r2SCAN+rVV10 shifted to the HSE06 gap predicts that monoclinic Na2AgPaBr8 in P2/m, monoclinic has a real part of the refractive index at 589 nm with the electric field 37° off the a axis of 1.94, a n(589 nm) at 41° from c of 2.00 and a nb(589 nm) of 2.18. r2SCAN+rVV10 shifted to the HSE06 gap gives VSeCl in C2/m a nb(589 nm) of 2.42, a real part of the refractive index at 589 nm with the electric field 9° off the a axis of 2.45 and a refractive index at 589 nm for light polarized nearly perpendicular to the ab plane of 3.58. r2SCAN+rVV10 shifted to the HSE06 gap gives orthorhombic Cs2Na3Cl5 in Immm, orthorhombic an index of refraction along a at a wavelength of 589 nm of 1.59, a nb(589 nm) of 1.58 and a c-axis refractive index at 589 nm of 1.59. r2SCAN+rVV10 shifted to the HSE06 gap gives monoclinic Tl5BiS4 in C2/m, monoclinic a n(589 nm) at 34° from c of 4.15, a nb(589 nm) of 4.36 and a real part of the refractive index at 589 nm with the electric field 56° off the a axis of 4.46. r2SCAN+U+rVV10 shifted to the HSE06 gap predicts that monoclinic CsKVCl6 in Cm, monoclinic has a real part of the refractive index at 589 nm with the electric field 28° off the a axis of 2.01, a n(589 nm) at 28° from c of 2.07 and a nb(589 nm) of 2.07. r2SCAN+rVV10 shifted to the HSE06 gap gives trigonal MgScGaCl6 in P-31c, trigonal an ordinary index no at 589 nm (E ⊥ c) of 1.91 and a c-axis refractive index at 589 nm of 1.92. r2SCAN+rVV10 shifted to the HSE06 gap gives orthorhombic Ga2Te2S in Imm2, orthorhombic an index of refraction along a at a wavelength of 589 nm of 3.19, a nb(589 nm) of 3.19 and a c-axis refractive index at 589 nm of 3.03. r2SCAN+rVV10 shifted to the HSE06 gap gives tetragonal Rb3SF in P4/mbm, tetragonal an ordinary index no at 589 nm (E ⊥ c) of 1.83 and a c-axis refractive index at 589 nm of 1.85.